DFT results

We ran PET-MAD-S 1.6 (machine-learned potential) on ZnGa2Po2Te2 [C2] and found that its modulus of rigidity (Hill average) is 19.71 GPa, its aggregate Young's modulus Y (VRH) is 49.34 GPa, its highest phonon frequency at q = 0 for the cell used in the calculation is 212.1 cm-1, its mixing enthalpy with respect to Fmm2 ZnGa2Po4 and Fmm2 ZnGa2Te4 is 10.40 meV per atom, its νH is 0.252 and its longitudinal sound velocity vl (polycrystalline) is 3.009 km/s. We ran HSE03 on Nb2CuSi2 [Immm, #71] and found that its density of states within about 0.2 eV of the Fermi energy is 0.382 states/eV per atom.